Task: estimate the r2SCAN meta-GGA result for a (10-1)-oriented MoZrSc2N4 surface in P2/c.
Answer: specific surface energy 1.35 J/m²

Q: What does r2SCAN meta-GGA give for RhSn in P6/mmm?
A: The calculated energy gap is 0.00 eV.

Q: What does r2SCAN meta-GGA give for Rh3La2Si in R-3m?
A: The formation enthalpy is -0.92 eV per atom.

Q: What does r2SCAN meta-GGA give for MgSe in P63/mmc?
A: The formation enthalpy is -1.46 eV per atom.
When MgSe (phase not stated) is measured, the formation enthalpy is -1.414 eV/atom.

Task: estimate the r2SCAN meta-GGA result for Mg9PdSi10P20 in P1.
Answer: magnetization M 0.00 μ_B/atom

Task: estimate the r2SCAN meta-GGA result for a (4-3-11)-oriented Pt7MgLu6 surface in R-3.
Answer: vacuum work function 3.42 eV

Q: What does r2SCAN meta-GGA give for a (111)-oriented In3LuO6 surface in Ia-3?
A: The E_vac − E_VBM is 6.22 eV.

Task: estimate the r²SCAN+D4 result for As2Te3 in P21/c.
Answer: magnetization M 0.00 μ_B/atom

Q: What does r2SCAN meta-GGA give for a (101)-oriented SnGaScSrBaO3 surface in P4/nmm?
A: The vacuum work function is 2.78 eV.

Task: estimate the r²SCAN+rVV10 result for Ga8In2As9P in P1.
Answer: G-modulus 43 GPa and elastic modulus 108 GPa

Task: estimate the r2SCAN meta-GGA result for the (10-11) surface of RbDyTe2 in R-3m.
Answer: specific surface energy 0.40 J/m²

Task: estimate the r2SCAN meta-GGA result for Ta2K3As4O12Cl in P-3.
Answer: average volume per atom 17.6 Å³/atom